| Compound | System | Method | Remark | Result |
|---|---|---|---|---|
| splitting of surface-bound H₂O into surface-bound OH and H on the iridium (111) surface already carrying 1.9 ethylcyclopentadienyl ligands per square nanometer | cell cross-section 1.61 nm^2 | rev-vdW-DF2 | not checked against measurements | reaction energy at infinite separation of the adsorbed species 0.28 eV |
| non-crystalline Al₂SiO₅ | reaction Si-O + HCl → Si-Cl + H-O of one molecule with one Si-O bond, breaking one 1.61 Å bond picked to give a low-energy product, where the target Si has 4 bonds to O and the outgoing O has 1 to Si and 1 to Al, meeting at 113° | r2SCAN+rVV10 | this method missed its lab check on reaction energies; a learned potential made the glass; other bonds change too; the search is unsure in glasses with a metal; the molecule splits at another bond first | E(product) − E(empty glass) − E(free molecule) 0.01 eV |
| reaction ZrCpCl3* + H* → ZrCl3* + CpH* on Al-terminated D023-ZrAl3(110) | - | rev-vdW-DF2 | this method puts whole depositions too far uphill | reaction energy at infinite separation of the adsorbed species 0.69 eV |
| the reaction Hf(NH)F* → HfF* + NH* on Hf/N-terminated HfN(100) | - | rev-vdW-DF2 | this method puts whole depositions too far uphill | reaction energy at infinite separation of the adsorbed species 2.40 eV |
| reaction Al(CH3)(Cp)* → Al(CH3)* + (Cp)* on Al/Ru-terminated RuAl(110) | - | rev-vdW-DF2 | this method puts whole depositions too far uphill; an adsorbate's ring lies on the surface, and has nearly left its metal | reaction energy at infinite separation of the adsorbed species -0.39 eV |
| decomposition of SiH₃CH₃* to CH₃* + SiH₃* on the (100) face of CoSi terminated by both cobalt and silicon and carrying 20.5 Co adatoms per square nanometer | cell cross-section 1.17 nm^2 | rev-vdW-DF2 | not checked against measurements; a pose with a barely broken bond is lower; an adsorbed state may be short-lived; it may split as it lands | reaction energy at infinite separation of the adsorbed species -0.47 eV |
| Ge(100)(2×1) with two H atoms per dimer (one on each Ge) | etch step (*Ge)2(*GeH)Ge(OH) + H2O(g) + NH3(g) → (*Ge)2Ge(OH)2 + *GeH2 + NH3(g) (H2O breaking the Ge-Ge dimer bond, with NH3 as the proton's relay), supercell cross-section 1.28 nm² | rev-vdW-DF2//r2SCAN+rVV10 | not checked against measurements; other bonds change too | reaction energy from separated reactants to separated products -0.16 eV; reaction energy before product desorption (relative to isolated reactants) -0.65 eV; desorption energy E_des of the volatile product 0.49 eV |
| CH₃CH(CH₂)OH* dissociation to CH₃C(CH₂)OH* + H* at the (110) surface of tungsten | - | optB88-vdW//rev-vdW-DF2 | not checked against measurements | reaction energy at infinite separation of the adsorbed species -0.56 eV |
| CH₃OH* → CH₂OH* + H* on Mo(110) already carrying 2.9 × 10¹⁴ (CH₃)₃CN/cm² | cell cross-section 1.75 nm^2 | r2SCAN+rVV10//rev-vdW-DF2 | not checked against measurements | reaction energy at infinite separation of the adsorbed species -0.86 eV |
| CH₃CH₂CH* → CH₃CH₂C* + H* on Al/Cu-terminated θ-CuAl₂(101) | - | rev-vdW-DF2 | not checked against measurements | reaction energy at infinite separation of the adsorbed species 0.41 eV |
| the reaction tmeda* → CH3N(CH3)CH2CH2* + N(CH3)2* on Al-terminated Ni2Al3(10-11) | tmeda: tetramethylethylenediamine | optB88-vdW//rev-vdW-DF2 | not checked against measurements | reaction energy at infinite separation of the adsorbed species -2.02 eV |
| surface reaction Ni(tmeda)Cl₂(a) + Al(a) → Ni(tmeda)Cl(a) + AlCl(a) on a Ni(111) slab | tmeda: tetramethylethylenediamine | rev-vdW-DF2 | this method puts whole depositions too far uphill | reaction energy at infinite separation of the adsorbed species -1.66 eV |
| HfO₂(1̄11) (monoclinic, chlorinated surface, 9.2 Cl/nm²) | ligand transfer Cl* + Hacac → acac* + HCl, which hands acac to a top Hf atom (originally bonded to 4 O and 3 Cl), 1.31 nm^2 surface supercell | r2SCAN+rVV10 | not checked against measurements; a far lower form of the product probably exists; includes the strain of a crowded layer | reaction energy from the separated reactants to the separated products 0.29 eV; ΔE from separated reactants to adsorbed products, prior to desorption -0.08 eV; desorption energy of the volatile product 0.37 eV |
| dissociation of adsorbed HCHO into CH₂* and O* on Ru(0001) bearing 1.3 1,5-cyclooctadiene per nm² | 1.59 nm² cell, cod: 1,5-cyclooctadiene | RPBE//rev-vdW-DF2 | not checked against measurements | reaction energy at infinite separation of the adsorbed species -0.89 eV |
| the reaction Ta(NH3)Cp2* → Ta(NH2)Cp2* + H* on N-terminated ε-TaN(10-11) | - | RPBE//rev-vdW-DF2 | this method puts whole depositions too far uphill | reaction energy at infinite separation of the adsorbed species -1.84 eV |
| chlorine transfer from adsorbed SiBr₂Cl₂ to the Si-terminated HfSi(210) surface (b < c < a setting) to form adsorbed SiBr₂Cl | - | optB88-vdW//rev-vdW-DF2 | not checked against measurements | reaction energy at infinite separation of the adsorbed species -2.38 eV |